DFT results

When the (001) surface of CdTe in Pnma (15.3 Å film) is calculated with r²SCAN, the surface energy is 0.16 J m-2.

We ran WC on the (110) surface plane of NiCo4Ru in No. 38 (6.4 Å film) (remark: doubtful: it includes the strain energy of another functional's geometry) and found that its surface energy is 3.35 J m-2.

We ran optB86b-vdW on the (010) surface of Th2Al2C3 in Pnnm (17.3 Å film) (remark: doubtful: it includes the strain energy of another functional's geometry) and found that its surface energy is 2.33 J m-2.

We ran r²SCAN+SOC on the (10-10) surface of rhombohedral BaBiO3 in R-3 (3.6 Å film) (remark: doubtful: it includes the strain energy of another functional's geometry) and found that its surface energy is 0.67 J m-2.

When the (001) surface plane of gallium tantalate in No. 12 (12.8 Å film) is calculated with HSE, the surface energy is 0.43 J m-2.

We ran GGA-PBEsol on the (110) surface plane of SnCu2MgSe4 in No. 31 (10.6 Å film) and found that its surface energy is 0.30 J m-2.

We ran HSE on the (010) surface plane of In3Pd7 in No. 12 (8.2 Å film) (remark: doubtful: it includes the strain energy of another functional's geometry) and found that its surface energy is 1.34 J m-2.

We ran r²SCAN on the (010) surface plane of SnPb2MgSe4 in No. 12 (4.2 Å film) and found that its surface energy is 0.19 J m-2.

We ran LDA on the (100) surface plane of Zn5STe4 in No. 44 (6.3 Å film) (remark: doubtful: it includes the strain energy of another functional's geometry) and found that its surface energy is 0.43 J m-2.

We ran GGA-PBEsol on the (100) surface plane of NiDy2BaO5 in No. 71 (3.7 Å film) and found that its surface energy is 1.01 J m-2.

When the (110) surface plane of anatase hafnium oxide in No. 141 (5.6 Å film) is calculated with r²SCAN, the surface energy is 1.78 J m-2.

We ran PET-MAD-S 1.6 (machine-learned potential) on the (010) surface plane of HgBeS2 in No. 31 (22.9 Å film) and found that its surface energy is 0.34 J m-2.

We ran r²SCAN+SOC on the (110) surface plane of CuHfSc in No. 107 (6.7 Å film) (remark: doubtful: it includes the strain energy of another functional's geometry) and found that its surface energy is 1.48 J m-2.

We ran r²SCAN on the (110) surface plane of Zn2HfSc in No. 123 (4.6 Å film) and found that its surface energy is 1.69 J m-2.

We ran r²SCAN on the (110) surface plane of RhZr3N in No. 63 (9.4 Å film) and found that its surface energy is 2.07 J m-2.

We ran r²SCAN+SOC on the (100) surface plane of SnLaMg in No. 139 (9.1 Å film) (remark: doubtful: it includes the strain energy of another functional's geometry) and found that its surface energy is 1.07 J m-2.

When the (001) surface plane of CoNbSi in No. 129 (6.2 Å film) is calculated with GGA-PBEsol, the surface energy is 2.56 J m-2.

We ran WC on the (100) surface plane of PtEr in No. 62 (3.5 Å film) (remark: doubtful: it includes the strain energy of another functional's geometry) and found that its surface energy is 1.29 J m-2.

When the (101) surface plane of AlZn4Sc5 in No. 123 (6.5 Å film) is calculated with GGA-PBEsol, the surface energy is 1.66 J m-2.

We ran HSE on the (10-10) surface plane of HgCd2O3 in No. 166 (3.9 Å film) (remark: doubtful: it includes the strain energy of another functional's geometry) and found that its surface energy is 1.04 J m-2.

When the (11-20) surface plane of Al2GaN2P in No. 156 (6.7 Å film) is calculated with PET-OMAD-S (machine-learned potential), the surface energy is 0.93 J m-2.

We ran HISS on the (100) surface plane of Ni5Ge in No. 12 (7.4 Å film) (remark: doubtful: it includes the strain energy of another functional's geometry) and found that its surface energy is 1.31 J m-2.

When the (101) surface plane of ZnAgSc4 in No. 123 (9.4 Å film) is calculated with HSE (remark: doubtful: it includes the strain energy of another functional's geometry), the surface energy is 1.48 J m-2.

We ran MACE-MPA-0 (machine-learned potential) on the (010) surface of PtNi3 in C2/m (3.9 Å film) and found that its surface energy is 2.10 J m-2.